the gas-phase dissociative electron attachment e⁻ + In(NMe2)2 → In(NMe2)⁻ + NMe2
functional: r2SCAN-D4//ωB97X-D3(BJ)
remark: not checked against measurements
thermochemical threshold E$_{th}$(0 K): 0.36 eV

CHBr⁺ formation from gas-phase CH$_{2}$Br (e⁻ + CH$_{2}$Br → CHBr⁺ + H + 2e⁻)
functional: PBE0-D3(BJ)//ωB97X-D3(BJ)
remark: not checked against measurements
thermochemical threshold E$_{th}$(0 K): 13.35 eV

the gas-phase dissociative ionization e⁻ + PhCN → C7H4N (SMILES N#Cc1[c]cccc1) + H⁺ + 2 e⁻, parent molecule: benzonitrile
functional: r2SCAN-D4//ωB97X-D3(BJ)
thermochemical threshold E$_{th}$(0 K): 18.23 eV

gas-phase electron-impact dissociative ionization Fe(OH)$_{2}$ + e⁻ → OH⁺ + Fe(OH) + 2e⁻
functional: ωB97M-V//ωB97X-D3(BJ)
remark: not checked against measurements; a ground state's spin is unsure
thermochemical threshold E$_{th}$(0 K): 17.64 eV

gas-phase dissociative electron attachment e⁻ + iPrCpH → iPrCp⁻ + H, parent molecule: 1-isopropylcyclopentadiene
functional: r2SCAN-D4//ωB97X-D3(BJ)
remark: not checked against measurements
thermochemical threshold E$_{th}$(0 K): 1.58 eV

the gas-phase ion-pair formation e⁻ + FeH(CO)4 → Fe(CO)4⁺ + H⁻ + e⁻
functional: ωB97M-V//ωB97X-D3(BJ)
remark: not checked against measurements; far from the other functionals; a ground state's spin is unsure
thermochemical threshold E$_{th}$(0 K): 8.77 eV

electron-impact ion-pair formation from gas-phase CI$_{3}$ giving CI$_{2}$⁺ and I⁻
functional: r2SCAN-D4//ωB97X-D3(BJ)
remark: not checked against measurements
thermochemical threshold E$_{th}$(0 K): 6.92 eV

electron-impact ion-pair formation from gas-phase HCOCl giving HCO⁺ and Cl⁻
functional: CCSD(T)//ωB97X-D3(BJ)
remark: not checked against measurements
thermochemical threshold E$_{th}$(0 K): 8.08 eV

TaHF$_{2}$⁺ formation from gas-phase TaHF$_{3}$ (e⁻ + TaHF$_{3}$ → TaHF$_{2}$⁺ + F + 2e⁻)
functional: ωB97M-V//ωB97X-D3(BJ)
remark: not checked against measurements
thermochemical threshold E$_{th}$(0 K): 14.14 eV

gas-phase dissociative ionization e⁻ + AlMe2(NH2) → AlMe2 + NH2⁺ + 2 e⁻
functional: CCSD(T)//ωB97X-D3(BJ)
remark: not checked against measurements
thermochemical threshold E$_{th}$(0 K): 15.84 eV

the gas-phase dissociative electron attachment e⁻ + AlH2(OtBu) → AlH2 + OtBu⁻
functional: CCSD(T)//ωB97X-D3(BJ)
remark: not checked against measurements
thermochemical threshold E$_{th}$(0 K): 3.22 eV

gas-phase electron-impact dissociative ionization SiF$_{2}$(SH) + e⁻ → SH⁺ + SiF$_{2}$ + 2e⁻
functional: PBE0-D3(BJ)//ωB97X-D3(BJ)
remark: not checked against measurements
thermochemical threshold E$_{th}$(0 K): 12.31 eV